Simulation summary

When the reaction [CHO2]* + Ru(EtCp)2 → EtCp* + [CHO2]Ru(EtCp) (Ru(EtCp)2 = bis(ethylcyclopentadienyl)ruthenium) at a full inhibitor layer of HCOOH (bound by HCOOH + OH* → CHO2* + H2O; 4.1 per nm²), less one molecule per cell, on a-SiO2 with an OH site density of 4.1 sites/nm² (A = 1.45 nm², P = 10 Pa) is calculated with transition-state theory on optB88-vdW//r2SCAN+rVV10 (remark: not checked against measurements; from a constrained structure, not a true saddle; one patch of a glass that a learned potential made; the constraint may raise the top; the separated products may be too high; the slab has a lower form; with estimated vibrations), the log10 of the net rate per site in s⁻¹, ignoring competing reactions (150 °C) is -31.6, the log10 of the net rate per site in s⁻¹, ignoring competing reactions (250 °C) is -26.2 and the log10 of the net rate per site in s⁻¹, ignoring competing reactions (350 °C) is -22.5.